First-principles data

the TiN(100) surface carrying 16.8 adsorbed bromine atoms per nm², with no adsorbates beforehand (0.71 nm² supercell) was studied in r2SCAN+rVV10 (remark: a rebuilt layer, which a real surface needn't reach; from a provisional projection; the slab may be too thin), where its mean Ti–N back-bond ICOHP on the unmodified surface (bonds that stay intact, surface Ti later lifted and bonded to 4 added Br) equals -3.40 eV and its average ICOHP of the intact Ti–N back bonds after modification for a lifted surface Ti atom bonded to 4 added Br equals -5.64 eV.
Within r2SCAN+rVV10, (101̄0)-oriented β-Si₃N₄ with HF adsorbed on its bare surface to an areal density of 6.8 nm⁻² (1.32 nm² supercell) (remark: a rebuilt layer, which a real surface needn't reach; from a provisional projection) is found to have a mean Si–N back-bond ICOHP on the unmodified surface (bonds that stay intact, surface Si later lifted and bonded to 2 added F) of -8.42 eV and an average ICOHP of the intact Si–N back bonds after modification for a lifted surface Si atom bonded to 2 added F of -8.32 eV.
Within r2SCAN+rVV10, initially bare AlN(101̄0), after replacing 2.2 N per nm² by 3 F each (0.93 nm² supercell) (remark: from a provisional projection) is found to have a ⟨ICOHP⟩ of intact Al–N back bonds, before modification, surface Al sites taking up 1 added F of -5.81 eV and a back-bond strength as mean ICOHP after modification, intact Al–N bonds of surface Al bonded to 1 added F of -5.59 eV.